First-principles data

r2SCAN+rVV10 gives the band of the bend of OH bonded to two Hf (the highest in wavenumber of 4 such; 2 modes per cell) at the reacting site after the step O-H* + O-HfCl3* → (O)2HfCl2* + HCl (earlier: HfCl4 binds at O-H and loses Cl as HCl; one surface proton had also moved) on HfO$_{2}$(001) (monoclinic, hydroxylated, 7.6 bridging OH/nm²) (1.1 nm² surface cell) (remark: such values missed their lab check in r2SCAN+rVV10; the product may have lower forms) a ν̃_harm of the band's lowest-wavenumber component of 1147 1/cm and a maximum harmonic wavenumber among the band's modes of 1167 1/cm.

ωB97M-V//r2SCAN+rVV10 predicts that the reaction Si(acac)4* + 4 H* (on O) → Si vacancy holding 4 H + Si(acac)4(g) at a top Si atom (originally bonded to 4 O) on amorphous SiO$_{2}$ containing 1.4 free OH per nm² (1.45 nm² supercell) (remark: not checked against measurements; a state may be metastable; another Si also takes a fifth neighbour, which the equation doesn't show; one patch of a glass that a learned potential made; the site is in a strained three-membered ring; the surface is metastable, as it has a lower form) has a ΔE$_{des}$ of the etch product of 2.74 eV.

HSE06 ΔSCF on r2SCAN+rVV10 geometries gives a C atom (bonded to O and Co; one of 2 alike) of intact adsorbed CoCp(CO)2 on clean Ge(100)-p(2×2) with buckled dimers (surface concentration Γ = 0.78 nm⁻²) (remark: its lab check passed, but had no case like this; less sure, as electrons probably drifted into a level that the hole pulls down) a C 1s binding energy (referenced to the vacuum level of the adsorbate-free surface, calibrated to one measured line) of 292.92 eV.

RPBE//r2SCAN+rVV10 predicts that the reaction Fe* + 3 F* + 2 HCl(g) → Fe vacancy + FeFCl2(g) + 2 HF(g) at a top Fe atom (originally bonded to 5 F) on FeF$_{3}$(01$\bar{1}$2) slab at its fivefold-coordinated site (1.33 nm² supercell) (remark: r2SCAN+rVV10 missed its lab check on which materials etch) has an overall reaction energy per atom removed of 1.89 eV.

PBEsol ΔSCF on r2SCAN+rVV10 geometries gives an O atom (in C6MoO5; bonded to C; one of 5 alike) of reacted Mo(CO)6 (split into C6MoO5 (on Al) and O (on Al)) on bare Al(111) slab (surface concentration Γ = 0.91 nm⁻²) (remark: not checked against measurements; other products may be lower) an O 1s XPS chemical shift (work function of the adsorbate-free surface added) from O bound to C in gas-phase molybdenum hexacarbonyl of -2.90 eV.

r2SCAN gives an O atom (bonded to 3 Ga; 2.46 Å from the defect) at an O vacancy with two H 3.9 and 4.1 Å away (charge 0; as two H on metals; the missing O was bonded to 3 Ga; the metals nearest to the vacant site are Ga at 2.1 Å, Ga at 2.1 Å, Ga at 2.8 Å, Ga at 2.9 Å and Ga at 2.9 Å) in non-crystalline In-Ga oxide of metal composition In:Ga = 1:5 (remark: not checked against measurements; a learned potential made the glass; includes a lasting rearrangement of the glass; with the core hole its sign may differ) an initial-state O 1s core-level binding energy shift relative to the O average in the defect-free film of 0.17 eV and an initial-state contribution to the O 1s binding energy shift, referenced to the same atom with no defect present of -0.15 eV.

r2SCAN gives the complex formed by antisite B on the N sublattice and N-site C in h-BN (P6$_{3}$/mmc) (experimental lattice constants, q = +3) (remark: such values missed their lab check, which had only other elements) an initial-state ΔE$_{B}$(B 1s), defective minus perfect crystal, for a single atom 2.9 Å from the defect centre (lower signed value of 2 site types there) of 3.09 eV, a B 1s BE(defective) − BE(pristine), initial state only, single atom, higher-valued of 2 kinds of site at 2.9 Å from the defect centre of 3.16 eV, a B 1s binding energy shift relative to defect-free bulk in the initial-state approximation (single atom 3.0 Å from the defect centre) of 3.10 eV, a B 1s binding energy shift relative to defect-free bulk in the initial-state approximation (single atom 3.3 Å from the defect centre) of 3.05 eV and a B 1s binding energy shift relative to defect-free bulk in the initial-state approximation (single atom 3.5 Å from the defect centre) of 3.10 eV.

r2SCAN+rVV10 predicts that the Mo monomer on a monolayer of Ru strained pseudomorphically to W(110) (remark: not checked against measurements; a lower route may have been missed; the slab's magnetism may be an artefact; the clean slab's structure differs between functionals; the added element's arrangement is assumed) has a hopping diffusion barrier E$_{hop}$ along the lowest-barrier direction of 0.745 eV and an energy barrier for the exchange mechanism with a surface atom of 0.755 eV.

r2SCAN predicts that Mn substituting for Mo at the coincidence interface of tetragonal MoSi$_{2}$(110) with Ti-terminated TiN(111) (solute at the most open of the Mo sites, 0.71 nm² of interface per solute, matching 4:9 surface unit cells, rotated 0.1°, TiN at 0.9% and 0.6% strain) (remark: not checked against measurements; an idealized interface, with no sites tried inside the TiN) has an impurity segregation energy with respect to a substitutional lattice site in bulk MoSi$_{2}$ (negative if bound) of -0.74 eV.

DD-PBE0 gives F on O's site in amorphous In-Ga-Zn oxide (In:Ga:Zn = 3:2:1) (at an O site originally bonded to Ga at 1.88 Å, Zn at 1.98 Å, In at 2.36 Å, In at 2.58 Å) (remark: a learned potential made the glass; not checked against measurements; one site in one model) a Fermi level, counted upwards from the conduction band minimum, at which the ion takes two electrons and parts into a neutral O vacancy and a distant ion (charge +1) of 0.53 eV.

LC-ωPBE-D3(BJ)/SMD//B3LYP-D4 predicts that HF-mediated aqueous Si-O bond scission in Si(CH$_{2}$CH$_{2}$CF$_{3}$)(CH$_{3}$)$_{2}$-OSiH$_{3}$, modelling a silylated oxide or a low-k film (associative pathway, 3 additional explicit waters, etchant concentration 1 mol/L) (remark: this method missed its lab check; the change with temperature is unreliable) has a log10 of the per-bond transition state theory rate in s⁻¹ at 80 °C in 1 M etchant of -5.2.

PBEsol gives the band of the symmetric N-C stretch of CH3 bonded to N (one mode per cell) at the reacting site after the step SiMe3(NMe2) → SiMe3* + NMe2* on bare molybdenum (110) substrate (1.1 nm² surface cell) (remark: such values missed their lab check in r2SCAN+rVV10; the product may have lower forms) a harmonic frequency ω of 916 1/cm.